First-principles data

Compound & Case & Functional & Remark & Result \\
\hline
alpha-quartz silica & interstitial S atom, in the lowest-energy configuration along its migration path & GGA-PBEsol & a rival form or path lies close; not checked against measurements & lowest principal value of the force dipole tensor at defect charge q = 0 (positive when it dilates the crystal) 1.7 eV; intermediate eigenvalue of the elastic dipole tensor in charge state 0 (positive for lattice expansion) 3.8 eV; largest eigenvalue of the defect force-dipole tensor at charge 0 (positive when the defect expands the lattice) 17.4 eV \\
TiO$_2$:Al,F (rutile, 1 Al_Ti + 1 F_O in 8 f.u.) & energetically preferred among sampled configurations, (110) thin film coherent with MoO$_2$, P1 structure, axes a ≤ b of the rutile parent cell & r²SCAN+rVV10 & not checked against measurements & a 4.735 Å; cell parameter along the b axis 4.738 Å; c-axis length 2.781 Å; V/f.u. 31.18 Å^3; largest cell-angle deviation Δθ$_{max}$ from 90° 1.8 degrees \\
substitutional Pd on the Se site in a freestanding pentagonal PdSe$_2$ monolayer & - & HSE06 & such sites, shapes and spins missed their lab check & spin magnetic moment per supercell, charge state 0 0.0 Bohr magnetons; spin magnetic moment per supercell, charge state -1 1 Bohr magnetons \\
Ru adatom on Ru(0001) at a B step with a triangular microfacet and Ge at every third edge site & - & transition-state theory on PBEsol & the same calculation in r2SCAN+rVV10 missed its lab check on barriers; the adatom is metastable, as it's lower once it enters or rearranges the surface; functionals disagree on its spin; the added element's arrangement is assumed; the prefactor is assumed, and may be tenfold off; only a scale, as the barrier is under 3 kT & k$_{ex}$,down per path (T = 25 °C) 2.3e+11 s⁻¹; k$_{ex}$,down per path (T = 100 °C) 3.9e+11 s⁻¹; k$_{ex}$,down per path (T = 250 °C) 7.4e+11 s⁻¹; k$_{ex}$,down per path (T = 400 °C) 1e+12 s⁻¹ \\